Computed values

When Si0.5Ge0.5 (alloy, amorphous) is measured, the optical gap is 1.43 eV (film, hydrogenated a-Si,Ge:H, about 50 at.% Ge, magnetron sputtered, Tauc plot).
Task: estimate the HSE06 result for orthorhombic ordered Si0.5Ge0.5 (Pmma) (remark: doubtful: the step to a band edge, which was taken from another method's bands, may not hold here).
Answer: calculated band gap 0.97 eV

Q: What does GGA-PBE give for rhombohedral indium gallium phosphide In2Ga5P7 (R3m) (-1.5% biaxial strain in the (0001) plane)?
A: The volume is 21.9 Å³ per atom.

Q: What does LDA give for hexagonal ordered Sc0.5Al0.5N (P-6m2)?
A: The lowest optical phonon at the zone centre (negative if imaginary) is -56.22 cm⁻¹ and the mean electronic relative permittivity is 6.185.

Q: What does PW91 give for L1₁-ordered PtCu (remark: doubtful)?
A: The density of states within about 0.2 eV of the Fermi level is 0.421 states/eV per atom.

Q: What does SevenNet-0 (machine-learned potential) give for GaIn4P4As (R3m)?
A: The bulk modulus is 53 GPa.

Q: What does GGA-PBEsol give for Mo2Re2ZnAl (Cm) (+1.2% biaxial strain in the (100) plane)?
A: The longest distance from Zn to its first shell of neighbours is 3.206 Å and the strain normal to the (100) plane is -1.399 %.

Task: estimate the GGA-PBE result for a sheet of Bi2STe2 (remark: doubtful).
Answer: ionization potential 6.18 eV

Experiment gives Pt (Fm-3m) a shear modulus of 61 GPa (polycrystal, 291 K, pure, cast), a Young's modulus of 171 GPa (fcc, 293 K, static), a C11 of 358 GPa (fcc) and a C12 of 250.7 GPa (cubic, single crystal).
Task: estimate the revPBE result for fcc Pt.
Answer: density of states within about 0.2 eV of the Fermi level 1.924 states/eV per atom, mean Fermi velocity 3.928 10⁵ m/s, shear modulus (Hill average) 55.45 GPa, Young's modulus (Hill average) 154.1 GPa, elastic constant C11 287.5 GPa and elastic constant C12 205.2 GPa

Task: estimate the PET-OMat-S (machine-learned potential) result for Na2TaNbO6 (R3) (+0.75% biaxial strain in the (0001) plane).
Answer: energy relative to the unstrained cell 1.292 meV/atom and mean in-plane stress, positive in tension 2.021 GPa

In experiments on PbTiO3 (P4mm), a = 3.902, c = 4.156 Å (tetragonal perovskite, single crystal, 298 K, neutron diffraction) and the density is 7.9 g/cm³ (single crystal).
Q: What does LDA give for tetragonal lead titanium oxide PbTiO3 (P4mm)?
A: The lattice constant a is 3.865 Å, the lattice constant c is 4.030 Å, the density is 8.358 g/cm³ and the mean distance to the nearest neighbour is 2.002 Å.

Task: estimate the LDA result for PbSn2O3 (P4/nmm) (+1.5% uniaxial strain along [001], other dimensions held).
Answer: energy relative to the unstrained cell 0.415 meV/atom and uniaxial stress, positive in tension 0.502 GPa

Q: What does GGA-PBEsol give for trigonal intermetallic RuCo (P3m1) (-2% biaxial strain in the (0001) plane)?
A: The net moment is 0.51 μB per atom.

Q: What does GGA-PBEsol give for trigonal GaAlPSb (P3m1) (+3% biaxial strain in the (0001) plane, other dimensions held)?
A: The calculated band gap is 0.00 eV.

Q: What does MS2 give for Ba3Hf2SnO9 (Cmmm) (at 10 GPa) (remark: doubtful)?
A: The hole mass (harmonic mean over directions) is 1.139 m_e.

Task: estimate the LAK result for orthorhombic intermetallic TaW3 (Cmmm).
Answer: volume 16.7 Å³ per atom

Task: estimate the GGA-PBEsol result for cubic praseodymium indium oxide Pr3InO (Pm-3m).
Answer: energy of formation -1.44 eV per atom

Q: What does GGA-PBE give for tetragonal iridium oxide IrO2 (P42/mnm) (+0.5% biaxial strain in the (110) plane)?
A: The lowest optical phonon at the zone centre (negative if imaginary) is 172.8 cm⁻¹.

Task: estimate the revPBE result for CsCuF2 (R-3m).
Answer: volume 18.7 Å³ per atom

Task: estimate the HSE06@PBE result for rhombohedral ordered Mg0.5Cd0.5S (R3m) (-2% biaxial strain in the (0001) plane).
Answer: calculated band gap 2.89 eV

Q: What does GGA-PBEsol give for monoclinic ordered Ga1.5Al0.5O3 (Cm) (+2.25% shear strain between [100] and [010])?
A: The energy relative to the unstrained cell is 1.591 meV/atom and the shear stress is 2.227 GPa.

Q: What does PET-OMat-S (machine-learned potential) give for WTi3C4 (R-3m) (+2% biaxial strain in the (0001) plane, other dimensions held)?
A: The energy relative to the unstrained cell is 16.49 meV/atom and the mean in-plane stress, positive in tension is 12.40 GPa.

Q: What does GGA-PBE give for Sn2GeSiO8 (Pmmm) (+1% biaxial strain in the (100) plane)?
A: The mean electron mass is 0.19 electron masses.

Q: What does GGA-PBE give for rhombohedral ordered Ge1.5Si1.5N4 (R-3m)?
A: The calculated smallest direct gap is 2.640 eV.

Q: What does PET-OMAD-S (machine-learned potential) give for monoclinic In7P5As2 (C2) (C2 order with 52% unlike pairs)?
A: The energy of formation is -0.20 eV per atom.

Q: What does GFN1-xTB (tight binding) give for monoclinic ordered Ge0.5Si2.5N4 (Pm) (-0.75% biaxial strain in the (001) plane)?
A: The mean electron mass is 0.85 electron masses.

Experimentally, unstrained RbBr (Fm-3m) has an electronic permittivity of 2.36 (square of refractive index). Experimentally, unstrained RbBr (rock-salt, Fm-3m) has a refractive index of 1.5646 (at 486 nm).
Q: What does GGA-PBEsol give for rock salt RbBr (Fm-3m) (+2% biaxial strain in the (001) plane, other dimensions held)?
A: The lowest optical phonon at the zone centre (negative if imaginary) is 71.78 cm⁻¹, the mean electronic relative permittivity is 2.534, the long-wavelength refractive index (mean over directions) is 1.592 and the birefringence (extraordinary less ordinary index) is 0.006.

Q: What does GGA-PBE give for tetragonal strontium iron osmium oxide Sr2FeOsO6 (P4/mmm)?
A: The density of states within about 0.2 eV of the Fermi level is 0.437 states/eV per atom, the spin polarisation near the Fermi level is 22.91 % and the largest spin moment on one atom is 3.515 μB.

In experiments on unstrained PbSe (Fm-3m), the hole mass is 0.34 m_e (weighted average).
Q: What does PW91 give for rock salt PbSe (-0.8% biaxial strain in the (001) plane)?
A: The hole mass (harmonic mean over directions) is 0.117 m_e, the energy relative to the unstrained cell is 1.663 meV/atom and the mean in-plane stress, positive in tension is -1.111 GPa.

Q: What does GGA-PBE give for trigonal tantalum niobium carbide TaNb2C3 (P-3m1) (+1.6% biaxial strain in the (0001) plane)?
A: The volume is 11.4 Å³ per atom.

Q: What does GGA-PBEsol give for rhombohedral scandium gallium oxide ScGaO3 (R3c) (+1% biaxial strain in the (0001) plane)?
A: The calculated smallest direct gap is 3.583 eV.

Q: What does PET-OMAD-S+D3(BJ) (machine-learned potential) give for hexagonal bismuth niobium carbide BiNbC2 (P63mc) (at 2 GPa)?
A: The volume is 17.0 Å³ per atom.

Task: estimate the GGA-PBE result for FePt2Cu (Pmmm) (+2% uniaxial strain along [010]).
Answer: net moment 0.00 μB per atom